Simulation summary

Calculations on tetragonal ScSbS in P4/nmm, #129 with DFT-PBEsol yield a V/N of 21.1 Å3/atom.

Calculations on tetragonal Li$_{3}$In in I4/mmm, #139 with r²SCAN+SOC yield a V/N of 18.3 Å3/atom.

Calculations on CaLaAuGa in F-43m with SCAN+rVV10 yield a V/N of 24.9 Å3/atom.

Calculations on orthorhombic TiV$_{2}$NbO$_{8}$ in C222, #21 with DFT-PBEsol yield a V/N of 11.4 Å3/atom.

Calculations on triclinic CH$_{8}$N$_{4}$O$_{4}$S in P$\bar{1}$, #2 (1 GPa) with rVV10 yield a V/N of 8.3 Å3/atom.

With PET-OMat-S (machine-learned potential), we obtain for trigonal NiAgCu$_{2}$In$_{2}$ in P3m1, #156 a V/N of 15.8 Å3/atom.

With DFT-PBEsol, we obtain for trigonal ZrTiVN$_{3}$ in P3m1, #156 (biaxial ε$_{∥}$ = -1.5%, (11$\bar{2}$0) plane) a V/N of 9.7 Å3/atom.

Calculations on tetragonal Fe$_{3}$Co$_{3}$Ni in I4mm, #107 (biaxial ε$_{∥}$ = +1.2%, (110) plane) with DFT-PBEsol yield a V/N of 10.8 Å3/atom.

With r²SCAN+rVV10, we obtain for monoclinic Co$_{3}$PtNi$_{2}$ in P2/m, #10 a V/N of 11.5 Å3/atom.

Calculations on CuAuInAlTe4 in I-4 with DFT-r2SCAN yield a V/N of 30.1 Å3/atom.

With DFT-r2SCAN, we obtain for rhombohedral CaInAsSe in R3m, #160 a V/N of 31.9 Å3/atom.

With DFT-r2SCAN, we obtain for trigonal ordered Sn$_{0.375}$Ge$_{0.3125}$Si$_{0.3125}$ in P3m1, #156 (biaxial ε$_{∥}$ = +1%, (0001) plane) a V/N of 26.7 Å3/atom.